We ran r2SCAN+D3(BJ)-ATM on the (110) ScYN<sub>2</sub> surface in I4<sub>1</sub>/amd (9.9 Å thin film) and found that its surface energy per unit area is 2.51 J m-2.
We ran DFT-r2SCAN on Sc<sub>4</sub>CSeS<sub>2</sub> in I4/mmm and found that its single-crystal elastic constant C33 is 223.1 GPa, its single-crystal elastic constant C44 is 60.64 GPa, its Poisson's ratio from the Hill-averaged bulk and shear moduli is 0.211, its v<sub>L</sub> (polycrystal) is 7.149 km s⁻¹, its aggregate shear-wave velocity V<sub>S</sub> is 4.325 km s⁻¹ and its θ<sub>D</sub>^el is 550.6 K.
When C<sub>N</sub> (site 1 of 4) in Ti<sub>6</sub>ZrN<sub>7</sub> in I4/mmm (with 7.14% carbon) is calculated with DFT-PBEsol, the N(E) within ~0.4 eV of E<sub>F</sub> is 0.396 states/eV per atom.
When ordered Ge<sub>0.8</sub>Si<sub>0.2</sub> in I4<sub>1</sub>/amd is calculated with DFT-PBEsol, the V/N is 22.2 Å3/atom.
When Hg<sub>Ga</sub> (site 2 of 2) in Ga<sub>3</sub>V in I4/mmm (substituted fraction x = 1/27) is calculated with vdW-DF3-opt2 (remark: doubtful: it includes the strain energy of another functional's geometry), the ΔE<sub>sub</sub> is 0.99 eV.
When Sb<sub>Sn</sub> (3-fold site) in Sn<sub>2</sub>Ge<sub>2</sub>STe<sub>3</sub> in R3m (substituted fraction x = 1/8) is calculated with DFT-HSE06, the computed widest band gap in the vicinity of the Fermi level is 0.539 eV and the computed HOMO-LUMO energy gap ΔE<sub>HL</sub> is 0.000 eV.
When Pt<sub>2</sub>CaO<sub>4</sub> in P4<sub>2</sub>/mmc is calculated with DFT-r2SCAN, the lattice parameter a is 5.698 angstrom and the unit-cell parameter c is 5.679 angstrom.
When Cu<sub>2</sub>PuSi<sub>2</sub> in I4/mmm is calculated with DFT-PBEsol (remark: not the ground state), the N(E) within ~0.4 eV of E<sub>F</sub> is 1.391 states/eV per atom, the DOS spin polarization near E<sub>F</sub> is 80.39 % and the maximum local spin moment is 4.750 μB.
When the (010) Zr<sub>2</sub>Hf<sub>4</sub>CN<sub>5</sub> surface in C2/m (4.8 Å thin film) is calculated with DFT-HSE06, the N(E) within ~0.2 eV of E<sub>F</sub> is 0.423 states/eV per atom.
When neutral V<sub>Cs</sub> in RhKCs<sub>2</sub>Cl<sub>6</sub> in Fm-3m (40 atoms per supercell, pure elements as reference) is calculated with DFT (LDA) (remark: doubtful: it includes the strain energy of another functional's geometry), the E<sub>f</sub> is 4.61 eV.
When a 2D sheet of VTeSe<sub>4</sub> in C2/m (2-layer) is calculated with HSEsol, the net magnetization is 0.17 Bohr magnetons per atom.
We ran DFT-HSE06 on AlSc<sub>2</sub>P<sub>3</sub> in C222 and found that its density is 2.405 g/cm3, its average nearest-neighbor distance ⟨d<sub>NN</sub>⟩ is 2.449 angstrom, its lattice parameter a is 5.756 angstrom, its cell length b is 17.17 angstrom, its unit-cell parameter c is 5.863 angstrom and its average distance from Sc to its 4 nearest neighbors is 2.561 angstrom.
When the (100) Sn<sub>7</sub>Y<sub>3</sub> surface in Cmmm (6.5 Å thin film) is calculated with DFT-HSE06, the workfunction is 3.92 eV.
We ran DFT-HSE06 on the (010) Ta<sub>2</sub>CaO<sub>6</sub> surface in C2/m (7.6 Å thin film) and found that its computed smallest direct gap is 5.354 eV.
When a zinc-for-boron substitution (next to 2 N) in As1 B5 N2 P2 in #119 (1/25 substitution) is calculated with TM (remark: doubtful: it includes the strain energy of another functional's geometry), the ΔE<sub>sub</sub> is 0.38 eV.
When the (100) surface of LaRuNAs in P4/nmm (6.1 Å film) is calculated with DFT-HSE06, the computed band-gap energy is 0.00 eV.